DFT results

Compound  Symmetry  System  Method  Remark  Result  lab value
ilmenite-type magnesium metastannate (11-20) surface  R-3  5.3 Å thick film  DFT (PBE)  doubtful: it includes the strain energy of another functional's geometry  surface energy γ 1.37 J/m2  -
Al2PSb  P3m1  -  SevenNet-0+D3(BJ) (machine-learned potential)  -  volume per atom 24.0 A^3/atom  -
AuLiI<sub>4</sub>  P2<sub>1</sub>/c  -  PBE+D3(BJ)  -  mean layer spacing 6.369 Å  -
zinc-blende ZnO  -  -  DFT (PBE)  -  incompressibility 130 GPa  ZnO (zincite, P63mc): bulk modulus 143.5 GPa (single crystal, 298 K, adiabatic)